According to DFT (LDA), AlIn3Se10 (P1) (remark: doubtful: it includes the strain energy of another functional's geometry) has an energy of mixing from In2Se5 and Al2Se5 in the Cc structure of 6.301 meV/atom.